Calculated properties

crystal; space group; system; theory; result
φ-AgIn2; No. 140; -3% biaxial strain parallel to (001), zero out-of-plane strain; TASK; density of states within about 0.2 eV of the Fermi level 0.325 states/eV per atom
TiHfNi; Fmmm; -; optPBE-vdW; density of states within about 0.2 eV of the Fermi level 1.180 states/eV per atom
Ga4N3As; No. 156; -; LDA; density of states within about 0.2 eV of the Fermi level 0.115 states/eV per atom
CaLaPtCu; P3m1; -; r2SCAN; "density of states within about 0.2 eV of the Fermi level 0.571 states/eV per atom; mean Fermi velocity 3.795 10⁵ m/s; Drude plasma energy (mean over directions) 3.153 eV; Drude plasma energy (in the basal plane) 2.649 eV; Drude plasma energy (along c) 3.974 eV; resistivity times mean free path, ρλ (mean over directions) 22.38 10⁻¹⁶ Ω m²"
Mg2BiN (magnesium bismuth nitride); No. 166; -; r2SCAN; density of states within about 0.2 eV of the Fermi level 0.099 states/eV per atom
Ca2Pt3Au intermetallic; No. 166; -; AM05; density of states within about 0.2 eV of the Fermi level 0.616 states/eV per atom
Hf3MoC4; Pmmm; -; LDA; density of states within about 0.2 eV of the Fermi level 0.379 states/eV per atom
BaSrCoNiO6; No. 216; -; AM05; "density of states within about 0.2 eV of the Fermi level 0.790 states/eV per atom; spin polarisation near the Fermi level -73.04 %; largest spin moment on one atom 1.809 μB"
MnFeB2 (manganese iron boride); No. 38; ε_biax = +3% in the (001) plane; HISS; "density of states within about 0.2 eV of the Fermi level 0.219 states/eV per atom; spin polarisation near the Fermi level 9.94 %; largest spin moment on one atom 3.540 μB; energy relative to the unstrained cell 14.92 meV/atom; mean in-plane stress, positive in tension 8.383 GPa"
cobalt monophosphide; No. 62; -; r2SCAN; density of states within about 0.2 eV of the Fermi level 0.499 states/eV per atom
Ag2CuAl intermetallic; No. 47; -; TM; "density of states within about 0.2 eV of the Fermi level 0.278 states/eV per atom; mean Fermi velocity 10.86 10⁵ m/s"
MgAu2ZnIn intermetallic; No. 156; -; PBEsol; density of states within about 0.2 eV of the Fermi level 0.257 states/eV per atom
Sc2TaNbGe2; P-4m2; -; PBEsol; "density of states within about 0.2 eV of the Fermi level 0.952 states/eV per atom; Drude plasma energy (mean over directions) 3.282 eV; Drude plasma energy (in the basal plane) 3.238 eV; Drude plasma energy (along c) 3.369 eV; resistivity times mean free path, ρλ (mean over directions) 12.17 10⁻¹⁶ Ω m²; resistivity times mean free path, ρλ (in the basal plane) 12.74 10⁻¹⁶ Ω m²"
SnSi3CGe3; Amm2; -; LDA; density of states within about 0.2 eV of the Fermi level 0.246 states/eV per atom
SrCuPtSn2 intermetallic; No. 119; -; optB88-vdW; density of states within about 0.2 eV of the Fermi level 0.476 states/eV per atom
NbVN2; Imm2; -; PBEsol; "density of states within about 0.2 eV of the Fermi level 0.159 states/eV per atom; mean Fermi velocity 2.664 10⁵ m/s; shear modulus (Hill average) 234.1 GPa; Young's modulus (Hill average) 571.6 GPa; Drude plasma energy (mean over directions) 1.667 eV; resistivity times mean free path, ρλ (mean over directions) 49.37 10⁻¹⁶ Ω m²"